{"compound": "AsP3Te6", "space_group": "Pm", "method": "HSE06+D3(BJ)", "remark": "doubtful: the cell and its end members may not have kept one structure", "energy of mixing from As2Te3 and P2Te3 in the R-3m structure [meV/atom]": -2.315}